At the MACE-MPA-0 (machine-learned potential) level, TaIrO<sub>4</sub> (No. 14) shows a compression modulus of 262 GPa. At the LDA level, BaSe (Fm-3m) (on the lattice of BaTe) shows a compression modulus of 21 GPa. As measured, unstrained BaSe (NaCl type, Fm-3m) has a bulk modulus of 36 GPa (mean cation polyhedral modulus, equals crystal's by symmetry). According to PBEsol, fluorite-type SnO<sub>2</sub> (on the lattice of ZrO2) has a compression modulus of 221 GPa. In experiments on unstrained SnO2 (P42/mnm), the bulk modulus is 212.3 GPa (adiabatic). At the PBE+D3(BJ) level, TaMoS<sub>4</sub> (No. 187) shows a compression modulus of 61 GPa.